compound; symmetry; case; theory; remark; result
Mn-Al compound MnAl; P4/mmm, tetragonal; Hg(Al) defect, 1 in 16; DFT-r2SCAN; -; "density of states within about 0.4 eV of the Fermi level 0.515 states/eV per atom; spin polarisation near the Fermi level -41.92 %; net spin moment of the cell 42.1 μB; largest spin moment on one atom 2.799 μB"
scandium iridium ruthenium arsenide (Sc₂IrRu₃As₄); C222, orthorhombic; -; SevenNet-0 (machine-learned potential); -; highest zone-centre vibration of the computed cell 291.1 cm⁻¹
La-Ga compound LaGa₃; C2/m, monoclinic; Al(Ga) defect (site 3 of 3), 1 in 24; SevenNet-l3i5 (machine-learned potential); -; substitution energy 0.12 eV
barium rhodium fluoride (BaRh₂F₁₂); P-1, triclinic; -; rVV10; -; "theoretical widest gap near the Fermi level 1.950 eV; theoretical gap between filled and empty levels 0.000 eV"
indium gallium aluminum nitride (InGaAl₂N₄); P-42c, tetragonal; Va(Al)× defect (site 1 of 2), 32-atom cell; HLE17; -; theoretical gap between filled and empty levels 0.113 eV
Al₄In₂PSb₅; Aem2, orthorhombic; -; DFT-r2SCAN; -; "density 4.573 g/cm³; mean distance to the nearest neighbour 2.601 Å; lattice constant a 13.11 Å; lattice constant b 8.775 Å; lattice constant c 12.34 Å; mean distance from In to its 4 nearest neighbours 2.761 Å"
SrInSn4; Immm; neutral In vacancy, 24-atom cell; DFT-r2SCAN; -; "mean outward shift of the defect site's first shell of neighbours -0.060 Å; largest shift of a host atom 0.158 Å"
barium calcium tin selenide (Ba₂CaSnSe₄); P2/m, monoclinic; -; sX-LDA; -; "theoretical widest gap near the Fermi level 1.906 eV; theoretical gap between filled and empty levels 1.906 eV"
PdIn; Pm-3m; Mn substituting for In, 1 in 16; r2SCAN+rVV10; -; "density of states within about 0.4 eV of the Fermi level 0.319 states/eV per atom; spin polarisation near the Fermi level -3.38 %; net spin moment of the cell 4.748 μB; largest spin moment on one atom 4.410 μB"
TiPt₂Se₃Te₃; P3m1, trigonal; Ti(Te)× defect (site 3 of 3), 36-atom cell, from the pure elements; rVV10; -; formation energy 0.27 eV
Fe5GaAl2; I4/mmm; neutral Ga vacancy, 32-atom cell; HSE12s; -; "density of states within about 0.4 eV of the Fermi level 0.296 states/eV per atom; spin polarisation near the Fermi level -28.56 %; net spin moment of the cell 53.85 μB; largest spin moment on one atom 3.160 μB"
(110) Rb₃TaSe₂Po₂ surface; Fmm2, orthorhombic; 8.5 Å film; DFT-HSE06; -; ionization potential 5.21 eV
Ga₂SeS; Cm, monoclinic; isolated sheet, 2 layers; PET-MAD-S 1.6+D3(BJ) (machine-learned potential); -; cleavage energy 0.30 J/m²
Ir-Ni compound Ir₄Ni₅; I4/mmm, tetragonal; -; HSE03; -; theoretical band gap 0.00 eV
lithium bromide (LiBr); -; thin (11-20)-oriented layer, about 8 Å thick; MS2; -; ionization potential 7.49 eV
Y-Pd-Al compound YPdAl; Pnma, orthorhombic; Nᵢ× defect, 24-atom cell, from the pure elements; DFT-PBEsol; -; formation energy -1.08 eV
Zn₂Al₃InSi₂N₈; C2, monoclinic; -; DFT (LDA); doubtful: it includes the strain energy of another functional's geometry; energy of mixing from ZnAl2SiN4 and ZnIn2SiN4 in the I-42m structure 14.53 meV/atom
Ti-Au compound TiAu₄; C2/m, monoclinic; Ru(Ti) defect, 1 in 6; DFT-PBEsol; doubtful: two programs disagree under PBEsol; "density of states within about 0.4 eV of the Fermi level 0.629 states/eV per atom; net spin moment of the cell 2.732 μB; largest spin moment on one atom 1.515 μB"
TaSi₂C₃; Cm, monoclinic; -; DFT-PBEsol; -; density of states within about 0.4 eV of the Fermi level 0.274 states/eV per atom
stannite Cu₂ZnGeS₄; -; Ga(Cu) defect, 1 in 10; GAM; doubtful: it includes the strain energy of another functional's geometry; substitution energy 1.27 eV
Y-Pd-Zn compound Y₃Pd₂Zn; P-3m1, trigonal; (10-10) surface plane, 4.3 Å film; HISS; doubtful: it includes the strain energy of another functional's geometry; surface energy 1.18 J/m²
CrPdP; P-62m; (10-10) surface, 21.9 Å film; DFT-PBEsol; -; "density of states within about 0.2 eV of the Fermi level 0.419 states/eV per atom; spin polarisation near the Fermi level 53.48 %; largest spin moment on one atom 3.171 μB"
BaLa5Sb6; C2/m; (010) surface, 20.8 Å film; DFT-r2SCAN; doubtful: the cells may differ in a second way, such as a distortion that only some of them made, so their differences needn't come from the stated change; density of states within about 0.2 eV of the Fermi level 0.261 states/eV per atom
HfZr₂CN₂; I4/mmm, tetragonal; P(C) defect, 1 in 5; DFT-r2SCAN; -; substitution energy 1.51 eV